Calculated properties

AgCu4 in I4/mmm, (110) surface, 5.6 Å film by EAM (force field) → E_surf 1.20 J/m²
Co₂Pt intermetallic in I4/mmm, #139, (110) face, slab thickness = 9.3 Å by HSE06 → net magnetic moment μ 1.55 Bohr magnetons per atom
Ir₄Sb₃AsS₄ in R3, #146 by PET-OMat-S (machine-learned potential) → G_Hill 89.72 GPa, VRH-averaged elastic modulus E 221.5 GPa, Γ-point frequency of the computational cell's topmost phonon branch 364.3 cm^-1, excess enthalpy over a mechanical mixture of P213 IrSbS and P213 IrAsS 19.45 meV/atom, polycrystalline Poisson's ratio ν (Hill average) 0.234, isotropic aggregate VP 5.071 km/s
palladium sulfide Pd₄S in P4̄2₁c, #114 by HSE06 → formation energy from the elements -0.34 eV atom⁻¹ [observed: formation enthalpy -16.5 kcal/mol (298 K)]
alpha-NiMoO₄, gallium at the nickel position (site 1 of 2), 1 in every 4 substituted by PBEsol → total spin magnetic moment of the cell 5 μB, maximum spin magnetic moment on a single atom 1.442 μB
Y₂Rh₂In intermetallic in C2/m, #12 by HISS → average DOS within approximately ±0.4 eV of the Fermi level 0.455 states/eV per atom
AgAlSTe in Cc by r2SCAN → volume 25.6 A^3/atom
SnS2 in R-3m, Mg substituting for Sn (site 1 of 2), 1 in 12 by PET-OMAD-S (machine-learned potential) (remark: doubtful: it includes the strain energy of another functional's geometry) → substitution energy E_sub 0.83 eV
NdSeF(100) in P4/nmm, #129, slab thickness = 4.0 Å by TM (remark: doubtful: it includes the strain energy of another functional's geometry) → E_surf 0.58 J/m²
scandium nickel arsenide ScNi₄As₂ in P4₂/mnm, #136, neutral nickel monovacancy, 28 atoms per supercell by HSEsol → average DOS within approximately ±0.4 eV of the Fermi level 0.493 states/eV per atom
platinum palladium cobalt silicide Pt₃PdCo₂Si₆ in Pmm2, #25 by PET-OMat-S (machine-learned potential) → compression modulus 180 GPa
ordered In₀.₈Ga₀.₂P₀.₂As₀.₈ in Cm, #8 by PBEsol → formation energy from the elements -0.21 eV atom⁻¹